DFT results

cubic MoLiCsO4 / DFT (PBEsol) / lattice parameter a 8.406 Å
TiMg2GeO6 [R3] / DFT (PBEsol) / formation enthalpy -2.6 eV per atom
zirconium oxide (ZrO2) [Pca2_1], (100) slab, slab thickness = 10.5 Å / DFT (PBE) (remark: doubtful: the cells may differ in a second way, such as a distortion that only some of them made, so their differences needn't come from the stated change) / theoretical bandgap energy 3.6 eV; vs experiment: ZrO2 (phase not stated): band gap 5.8 eV (gate oxide)
tantalum nitride (Ta3N5) [Cmcm] / RPBE / theoretical minimum direct band gap 1.476 eV
In2NP(11-20) surface [P3m1], slab thickness = 3.8 Å / DFT (PBEsol) / EA 3.8 eV
SnGeO4(010) surface [Cmmm], slab thickness = 6.6 Å / DFT (PBEsol) / ionization potential 7.7 eV
HfNbC2 [P-6m2] / SevenNet-l3i5 (machine-learned potential) / atomic volume 12 Å³/atom
B2 ScMg(110) surface [Pm-3m], slab thickness = 10.1 Å / WC (remark: doubtful: it includes the strain energy of another functional's geometry) / surface energy per unit area 1.1 J m-2
NiRuGeSi(001) surface [P2_1], slab thickness = 4.7 Å / DFT (PBE) (remark: doubtful: it includes the strain energy of another functional's geometry) / surface energy per unit area 1.5 J m-2
C(111) surface [Fd-3m], 4.1 Å layer with hydrogen surface passivation / PBE+D2 / EA 1.1 eV
tungsten sulfide (WS3) [P4/ncc] / DFT-LDA (remark: doubtful: it includes the strain energy of another functional's geometry) / formation enthalpy -0.5 eV per atom
GeSiO4(110) surface [C222_1], slab thickness = 15.2 Å / DFT (PBE) / EA 4.1 eV